According to RPBE, a single Au adatom at a close-packed step on the V(110) surface (remark: the same calculation in r2SCAN+rVV10 missed its lab check on metal adatoms; the program warned about an electronic state) has a ΔE<sub>ads</sub> at the bottom of the step, from the free atom (negative for exothermic adsorption) of -3.745 eV.
According to optB88-vdW on rev-vdW-DF2 geometries, an ordered monolayer of the carboxylic acid C7H5F9O2 (R-COOH → RCOO* + ½ H2, R = 1H,1H,2H,2H-perfluorohexyl) on adsorbate-free Al(111) surface (3.63 molecules/nm², 1 per cell) (remark: not checked against measurements; a thicker slab binds a little more weakly) has a monolayer formation energy per molecule from the uncoated substrate and the vapor (negative values favorable) of -2.65 eV.
According to HSE, a B–P defect pair (B<sub>C</sub>–P<sub>Si</sub>) in 4H-silicon carbide (4H polytype, charge +1, spin 1/2, on the quasi-cubic site of C and the quasi-cubic site of Si, about C1 symmetry, nucleus: Si with 3 C at 1.87 to 1.90 Å and 1 B at 2.02 Å, 2.02 Å from the atom with the most spin) (remark: the isotropic part lacks core polarization) has a ²⁹Si principal hyperfine coupling constant (smallest in magnitude) of 12.1 MHz, a middle principal silicon-29 HFC value by magnitude of 13.9 MHz and a largest-magnitude principal value of the ²⁹Si hyperfine tensor of -35.8 MHz.
At the r2SCAN+rVV10 level, one F guest atom on suspended monolayer graphene with a V<sub>2</sub> vacancy in which the 4 rim carbons are replaced by O (remark: not checked against measurements; roughly relaxed, and needn't be a minimum or a saddle) shows an energy relative to the isolated atom, pinned at the widest channel's narrowest point of 1.64 eV.
According to HSE, a Be–Mn defect pair (Be<sub>Ga</sub>–Mn<sub>Ga</sub>) in α-gallium(III) nitride (minimum-energy configuration at every charge state) (remark: its two charges lie on unlike sites or axes; not checked against measurements) has an ε(0/-1) − E<sub>VBM</sub> at ΔV/V = -1.5% (hydrostatic) of 1.388 eV, an ε(0/-1) − E<sub>VBM</sub> at ΔV/V = +1.5% (hydrostatic) of 1.312 eV, a CTL (0/-1) referenced to the valence band edge, +2% in-plane biaxial strain on (001) of 1.115 eV, a (0/-1) charge transition level above the VBM at -1% strain under uniaxial stress along [100], most favorable defect orientation of 1.351 eV and a (0/-1) charge transition level above the VBM at +1% strain under uniaxial stress along [100], most favorable defect orientation of 1.335 eV.
At the LAK on r2SCAN geometries level, Te-substituted AlAs (F-43m, As-site dopant fraction 6.25%, dopant concentration 1.4×10²¹ cm⁻³) (neutral dopants in a periodic supercell, undoped r2SCAN lattice parameters, without SOC) (remark: the same calculation in HSE06 missed its lab check) shows a calculated change in E<sub>g</sub> with doping (host-like valence edge to host-like conduction edge) of 0.006 eV.
According to r²SCAN, W on Hf's site next to interstitial H in monoclinic HfO2 (P21/c) (net spin 2 μB at charge -1 and 1 μB at charge -2, in a metastable form at charge -1) (remark: such values missed their lab check) has a relaxation energy in charge state -1, from the equilibrium geometry of charge state -2 of 1.55 eV, a Huang–Rhys factor S for relaxation in charge state -1 from the geometry of charge state -2 of 65, an effective phonon energy at charge -1, -1/-2 configuration coordinate of 21 meV and an effective phonon energy at charge -2, -1/-2 configuration coordinate of 21 meV.
According to r2SCAN+rVV10, a bilayer of HfSSe (S-Hf-Se from the bottom) on HfSSe (Se-Hf-S from the bottom) in AcB BcA stacking (site letters run upward through the stack, cations lowercase and anions uppercase) (remark: not checked against measurements) has an energy relative to AcB CaB stacking of 63.35 meV per unit cell and an interlayer spacing d (between the facing atomic planes) of 3.603 Å.
At the r²SCAN level, InP:Al (F-43m, N_Al = 6.1×10²⁰ cm⁻³, 3.12% of In sites) (ordered array of neutral impurities with -43m local symmetry, at the pure host's r2SCAN+rVV10 lattice parameters) (remark: not checked against measurements) shows an average first-shell distance around aluminum of 2.400 Å, an Al off-center displacement of 0.00 Å and an average first-shell distance around the replaced atom in the undoped lattice of 2.549 Å.
According to a mean-field microkinetic model on rev-vdW-DF2 (worse than guessing on published processes), plasma-free ALD of Mo<sub>5</sub>Si<sub>3</sub> on the Si-terminated (110) face of Mo<sub>5</sub>Si<sub>3</sub> with alternating Mo((CH<sub>3</sub>)<sub>3</sub>CN)2(N(CH<sub>3</sub>)<sub>2</sub>)2 and SiH<sub>3</sub>CH<sub>3</sub> pulses, Mo((CH<sub>3</sub>)<sub>3</sub>CN)2(N(CH<sub>3</sub>)<sub>2</sub>)2 first (doses: 10 Pa for 2 s then 100 Pa for 10 s, with 5 s purges) (remark: this model missed its lab check; growth from the precursor alone may be false; the model has no sink for the precursor's carbon, so any that stays limits growth; no growth of Mo5Si3, with solid SiC favoured; that may be false, as this functional puts deposition too far uphill) has a net Mo loading per cycle at T = 200 °C of 0.00 atoms/nm² and a net Si loading per cycle at T = 200 °C of 0.0093 atoms/nm².
According to HISS, an O vacancy near the interface of amorphous Y2O3 on amorphous SiO2 (2.7 Å into the amorphous Y2O3 from interface 1, at a site bonded to 4 Y, Fermi level at the VBM of amorphous Y2O3, against O2 molecules) (remark: one site in one model; the defect moves or rebonds away from this site; a lower structure may be missing; not checked against measurements) has a formation energy of the defect with charge q = +2 of -2.40 eV.
According to PBEsol on HSE06 geometries, a Cl–Hf defect pair (Cl<sub>O</sub>–Hf<sub>Al</sub>) in alpha-aluminium oxide (charge +1, spin 1/2, about C1 symmetry, nucleus: Cl with 3 Al at 2.13 to 2.27 Å and 1 Hf at 2.37 Å, part of the defect, 2.37 Å from the atom with the most spin) has a ³⁵Cl nuclear quadrupole coupling constant e²qQ/h of 14.1 MHz and a spin-up minus spin-down electron count in the atom's Voronoi cell of 0.072 electrons.
At the r2SCAN with a full core hole level, an O atom (of a hydroxyl; neighbours Ga at 1.87 Å (which has 5 O), In at 2.18 Å (6 O); H at 0.984 Å; 0.98 Å from the defect) at interstitial H (charge +1; as a hydroxyl; nearest metals Ga at 2.5 Å, Ga at 2.6 Å, In at 2.7 Å, Ga at 2.7 Å and In at 2.9 Å) in amorphous In-Ga oxide (In:Ga = 1:2) (1 eV broadening, energy scale calibrated to ZnO's measured peak) (remark: not checked against measurements; a learned potential made the glass; includes a lasting rearrangement of the glass) shows an O K-edge XAS peak cross-section (1st of 4 peaks) of 0.75 Mb, an O K-edge absorption cross section at the 2nd of 4 peaks of 0.77 Mb, an O K-edge NEXAFS cross section at the 3rd of 4 maxima of 1.26 Mb and an O K-edge NEXAFS peak height (absolute cross section, 4th of 4 peaks) of 0.69 Mb.
At the r²SCAN level, SiO2 (P42/mnm) (rutile-type structure, in tension along [001], other stresses relaxed) shows a deformation energy ΔE at 1% strain in tension of 1.5 meV per atom, a deformation energy ΔE at 2.5% strain in tension of 9.2 meV per atom, a deformation energy ΔE at 5% strain in tension of 34.6 meV per atom, a deformation energy ΔE at 7.5% strain in tension of 73.2 meV per atom, a deformation energy ΔE at 10% strain in tension of 122.2 meV per atom and a deformation energy ΔE at 12.5% strain in tension of 179.4 meV per atom.
According to rev-vdW-DF2, the reaction Ti(N(CH3)2)3(Cp)* → Ti(N(CH3)2)2(Cp)* + N(CH3)2* on Si-terminated C54-TiSi2(111) precovered with 3.3 N(CH3)2 per nm² (1.82 nm² of surface per periodic cell) (remark: this method missed its lab check on clean surfaces' barriers) has an energy barrier for the surface reaction from the adsorbed initial state of 1.90 eV and an apparent activation energy relative to the gas-phase reactant of 1.20 eV.
At the r2SCAN on HSE06 geometries level, a C–Hf defect pair (C<sub>O</sub>–Hf<sub>Zr</sub>) in monoclinic zirconium oxide (defect charge -1, S = 1/2, O position (4 × Zr, d<sub>avg</sub> = 2.21 Å), ~C1 point symmetry) (remark: this charge is never the stable one) shows a total spin population on the C atoms of 0.68 electrons, a total spin population on the Hf atoms of 0.00 electrons, a total spin population on the O atoms of 0.19 electrons and a total spin population on the Zr atoms of 0.13 electrons.
According to rev-vdW-DF2 with HSE06 band edges, F on O's site in MgZnO2 (Pmc21) (an ordered alloy, on the 2a site with 2 Mg + 2 Zn neighbours at a mean 1.98 Å, with the pure elements as reservoirs) (remark: not checked against measurements) has a formation energy ΔE<sub>f</sub> with the Fermi level at the center of the bandgap of -1.29 eV and an equilibrium charge state for a mid-gap Fermi level of 1 e.
According to PBE0-D3(BJ)/SMD//B3LYP-D4, the wet-etch step in which aqueous H<sub>3</sub>O⁺ hydrolyzes the Si-C bond of a SiF<sub>3</sub>-CH<sub>2</sub>Si(OH)<sub>3</sub> cluster representing SiC or SiCO (3 extra explicit H2O, [etchant] = 1 M, associative pathway) (remark: this method missed its lab check; probably too high, as the hydronium must stay beside the bond) has a Gibbs free energy barrier at 25 °C (largest rise from the reactants or any preceding minimum) of 177.4 kJ mol⁻¹ and a log10 of the Eyring rate constant per bond (s⁻¹) at 25 °C and 1 M etchant of -18.3.
According to r²SCAN, an I interstitial defect (I<sub>i</sub>) in nickel monoaluminide (Pm-3m) (preferred site: substitutional I_Al with an Al_Ni antisite and an off-lattice Ni, nearest neighbours of I: 9 Ni, 6 Al) has a Bader charge on I of -0.28 e and a QTAIM atomic basin volume of I of 19.6 Å3.
According to rev-vdW-DF2, the band of the N-H stretch of NH bonded to two Mo and N (one mode per cell) at the reacting site after the step N2H4 → NHNH2* + H* (N2H4 dissociates at a bond to H) on Mo(110), with half a layer of O in threefold hollows (2×1) (1.1 nm² cell) (remark: such values missed their lab check in r2SCAN+rVV10; the product may have lower forms) has a harmonic frequency of 3270 cm^-1.
At the RPBE//r2SCAN+rVV10 level, the removal of one surface atom as InBr3(g) on initially bare InP(110), after adsorbing 2.7 Br per nm² (1.47 nm² cell) (remark: not checked against measurements; a rebuilt layer, which a real surface needn't reach; an upper bound) shows a removal energy at the easiest site found, with any ligands taken from the surface of 3.08 eV.
According to r²SCAN, a Ga atom (with a share of the trapped electrons; neighbours O at 1.85, 1.87 and 1.90 Å; nearest metal In at 2.80 Å; 1.52 Å from the defect) at an O vacancy with one H 2.1 Å away (charge -1; as H on metal; the missing O was bonded to 2 In and 1 Ga; the metals nearest to the vacant site are Ga at 1.5 Å, In at 1.7 Å, In at 2.3 Å, Ga at 3.8 Å and In at 3.9 Å) in amorphous In-Ga-Zn oxide (In:Ga:Zn = 2:1:1) (remark: such values missed their lab check; a learned potential made the glass; metals trap two of the electrons, and in HSE06 such forms are almost never as stable as charge +1) has a quadrupole interaction constant C_Q of the ⁷¹Ga nucleus of -8.4 MHz and an EFG tensor asymmetry of 0.71.
According to r²SCAN, wurtzite-type Zn<sub>0.67</sub>Mg<sub>0.33</sub>O containing Ga at 4.17% of cation sites and charge-balancing cation vacancies at 2.08% of cation sites (σ = 0, Zn<sub>29</sub>Mg<sub>16</sub>Ga<sub>2</sub>O<sub>48</sub> SQS (one configuration), lowest path found for P reversal of 48 f.u., no constraint on the path) (remark: not checked against measurements) has a ferroelectric switching barrier of 42.4 meV per formula unit.
According to GGA-PBEsol, antipolar orthorhombic (Pbca) ZrO2 with Al on 3.12% of the cation sites and Cl on 1.56% of the anion sites (stress-free, one quasi-random Zr31AlO63Cl cell) (remark: not checked against measurements) has a shortest lattice parameter of the pseudocubic cell of 5.020 Å, an intermediate pseudocubic lattice parameter of 5.078 Å and a maximum pseudocubic lattice parameter of 5.261 Å.
At the r²SCAN level, Sn migration by the interstitial mechanism in V2AlC (P63/mmc) (remark: not checked against measurements) shows an in-plane migration barrier, (001) plane of 1.37 eV, an E<sub>m</sub> (3D), upper bound of 8.07 eV and a solution energy at the highest saddle point, relative to bulk Sn of 5.62 eV.
According to r2SCAN+rVV10, a Mg atom (bonded to 5 C, and to 2 Ni and Si of the surface) of adsorbed MgCp2 (with a ligand detached from its metal) on clean (010)-oriented NiSi surface (Pnma convention, b shorter than a and c) (adsorbate coverage of 0.89 per nm²) (remark: the thin slab distorts; the surface is metastable, as it has a lower form; partly dissociated, with a bond stretched by over 18%; at best metastable, as a reacted form is lower) has a d<sub>min</sub>(Mg–C) of 2.35 Å, a maximum Mg–C bond length of 2.39 Å, a d<sub>min</sub>(Mg_ads–Ni_surf) of 2.65 Å, a distance from Mg to the farthest surface Ni atom bonded to it of 2.85 Å, an interatomic distance of the Mg-Si bond (adsorbate to substrate) of 2.88 Å and a height above the topmost non-hydrogen atom of the adsorbate-free surface of 2.3 Å.
According to r²SCAN, a Zn atom (bonded to 5 O; to 4 O without the defect; 3.83 Å from the defect) at an O vacancy (charge +2; the missing O was bonded to 2 In and 2 Zn; nearest metals Zn at 2.3 Å, Zn at 2.4 Å, In at 2.4 Å, In at 2.7 Å and Zn at 2.9 Å) in amorphous oxide of In and Zn in the atomic ratio 1:5 (remark: such values missed their lab check; a learned potential made the glass) has a nuclear quadrupole coupling constant C_Q of ⁶⁷Zn of 21.4 MHz and an EFG tensor asymmetry of 0.55.
At the harmonic transition-state theory on r2SCAN+rVV10//rev-vdW-DF2 level, the reaction Hf(N(CH3)2)(NH3)(Cp)* → Hf(HN(CH3)2)(NH2)(Cp)* on Hf/N-terminated HfN(100) (remark: the same calculation in rev-vdW-DF2 missed its lab check on barriers; only an estimate, as no saddle converged) shows a log10(k<sub>f</sub>/s⁻¹) at 200 °C of 0.1, a log10(k<sub>f</sub>/s⁻¹) at 300 °C of 2.5, a log10(k<sub>f</sub>/s⁻¹) at 400 °C of 4.1 and a log10 of the reverse rate constant in s⁻¹ at 300 °C of 1.9.
At the r2SCAN with semicore states level, an O atom (bonded to 2 In and 2 Ga at 1.87 to 2.23 Å) in a-InGaZnO (In:Ga:Zn = 2:3:1) (non-defective cell, melt-quench realization 6) (remark: such values missed their lab check; a learned potential made the glass) shows a ¹⁷O QCC (C_Q) of 1.24 MHz.
At the r²SCAN level, Zn diffusion via vacancies in iridium dioxide (P4<sub>2</sub>/mnm) (substitutional on the Ir site, paired with V_Ir) (remark: a structure wasn't relaxed in its final electronic state) shows a Bader charge on Zn at the saddle point of 1.44 e, a Zn magnetic moment at the saddle point of 0.01 μ_B, a saddle-point relaxation volume of -0.2 Å3 and a shortest Zn–O separation in the transition-state geometry of 1.92 Å.
According to r2SCAN+rVV10, a C atom (in CH3; bonded to 3 H, and to 3 W of the surface; one of 2 alike) of the adsorbed product of the step AlMe2* → AlMe* + Me* (earlier: AlMe3 monomer dissociates at its bond to Me) on bare W(110) slab (adsorbate coverage of 0.88 per nm²) (remark: the product may have lower forms) has a C–H bond length of 1.12 Å, a d<sub>min</sub>(C_ads–W_surf) of 2.27 Å, a distance from C to the farthest surface W atom bonded to it of 2.43 Å and a height above the topmost non-hydrogen atom of the adsorbate-free surface of 1.7 Å.
At the DFT-LDA level, polar Pca2₁ ZrO<sub>2</sub> with cation-site fractions of 6.25% Y and 6.25% V (σ = 0, Zr<sub>28</sub>Y<sub>2</sub>V<sub>2</sub>O<sub>64</sub> SQS (one configuration), lowest path found for P reversal of 32 f.u., no constraint on the path) (remark: not checked against measurements; the path passes a structure below both polar states; its saddle is one of uniform reversal) shows a ferroelectric switching barrier of 3.6 meV per formula unit.